Simulation summary

compound; system; functional; remark; result
(2×1)-reconstructed Si(100) carrying one H on every dimer atom; etch step (*Si)2(*SiH)SiF + H2O2(g) → (*Si)2SiF(OH) + *SiH(OH) (H2O2 breaking the Si-Si dimer bond), cell area 1.18 nm²; HSE06-D3(BJ)//r²SCAN+rVV10; "r2SCAN+rVV10 missed its lab check on barriers; a higher saddle may lie on the way; a lower path may exist; a structure isn't fully relaxed; other bonds change too"; "ETS − E_intermediate 1.97 eV; relative energy of the transition state, with the separated reactants as zero 1.40 eV; energy barrier of the back reaction from an intermediate 6.99 eV"
a-SiO2 with an OH site density of 4.1 sites/nm²; reaction OH* + BuPO3H2 → O2P(OH)Bu* + H2O (BuPO3H2 = butylphosphonic acid), supercell area of 1.45 nm²; HSE06-D3(BJ)//r²SCAN+rVV10; "r2SCAN+rVV10 missed its lab check on barriers; one patch of a glass that a learned potential made; the slab has a lower form"; "ΔE‡ (from the adsorbed state) 1.06 eV; transition-state level, with the zero of energy at the separated reactants -0.65 eV"